Computed values

When the (0001) surface plane of rhombohedral ScInTe$_3$ (R3m) is calculated with DFT-r2SCAN, the surface energy per unit area is 0.08 J m-2. We ran DFT-r2SCAN on the (3 3 1) surface plane of L21 Co$_2$CrAl and found that its surface energy per unit area is 2.79 J m-2.